DFT results

Formula; Symmetry; Theory; Remark; Formation energy from the elements [eV atom⁻¹]
Zn2OS; I-42d, no. 122; rMS-RPBEl; doubtful: it includes the strain energy of another functional's geometry; -0.91
Li2RaSiS4; I-42m, no. 121; PBEsol+SOC; -; -1.39
Ni2AuSn; Cmcm, no. 63; LDA; doubtful: it includes the strain energy of another functional's geometry; -0.15
ZrRhPdAu; Pmmm, no. 47; GGA-PBEsol; -; -0.75
CdBiO2Cl; P2_1/m, no. 11; SevenNet-0+D3(BJ) (machine-learned potential); -; -1.31
SrBO3; P1, no. 1; MACE-MPA-0 (machine-learned potential); -; -2.56
CuAl3As2Se2; P-4m2, no. 115; GGA-PBEsol; -; -0.51
Ga4AsSb3; I-42m, no. 121; PBEsol+D3; -; -0.17
Hf3RhCu2; P4/mmm, no. 123; SevenNet-l3i5 (machine-learned potential); -; -0.41
MgHfCu2; P4/mmm, no. 123; LDA; -; -0.10
Nb3AsP2; P-6m2, no. 187; PET-OMat-S (machine-learned potential); -; -0.88
TiMoGe4; C2/m, no. 12; HSE06; -; -0.23
TiRhAl6; P4/mmm, no. 123; optB88-vdW; doubtful: it includes the strain energy of another functional's geometry; -0.42
Rb2SiCl6; Fm-3m, no. 225; r²SCAN; -; -1.76
SrWF6; P312, no. 149; GGA-PBEsol; -; -2.84
TaPt2Al; P4/mmm; r2SCAN+rVV10; -; -0.83
WF3 (tungsten(III) fluoride); C2/m, no. 12; r²SCAN; doubtful: it includes the strain energy of another functional's geometry; -2.30
HfPtS3Te; P3m1, no. 156; LDA; doubtful: it includes the strain energy of another functional's geometry; -0.86
AgAuZnSiSe4; I-4, no. 82; LDA; -; -0.16
RbNaMg2P2; P4mm, no. 99; r²SCAN; -; -0.75
PtSn2S5Se; P3m1; rVV10; -; -0.46
NbSnO4; P2_13, no. 198; r2SCAN+rVV10; -; -2.10
Li4Ba2Ca2SbAs3; Cm; HSE06; -; -1.13
RhAg; Pm-3m; TPSS; -; 0.46